Mo1 O6 Rh2 (P42/mnm, tetragonal); HSE; theoretical Eg: 0.63 eV
Cs3 I6 La1 (P42/m, tetragonal); r²SCAN+rVV10; theoretical Eg: 3.72 eV
Na2MgFeF6 (C2/m); HSE; theoretical Eg: 3.84 eV
Cs2SrSn4 (P21/m); HSE; theoretical Eg: 1.19 eV
Cs1 Nb3 O10 Pb2 (P4/mmm, tetragonal); GGA-PBE; theoretical Eg: 1.56 eV
Al3 Pd1 Rh3 (R-3, rhombohedral); r²SCAN; theoretical Eg: 0.00 eV
Br2 O1 V1 (Imm2, orthorhombic); HSE06+D3; theoretical Eg: 2.91 eV
Cs2 Te3 Zr1 (Cmcm, orthorhombic); GGA-PBE; theoretical Eg: 0.78 eV
P1 Rb3 (P63/mmc, hexagonal); HSE; theoretical Eg: 0.45 eV
Bi2 Cl3 In1 Te3 (R3, rhombohedral); r²SCAN+rVV10; theoretical Eg: 2.02 eV
Bi1 Lu1 O6 Y2 (R3, rhombohedral); HSE; theoretical Eg: 4.38 eV
Te1 Tl1 (I4/mcm, tetragonal); HSE; theoretical Eg: 0.16 eV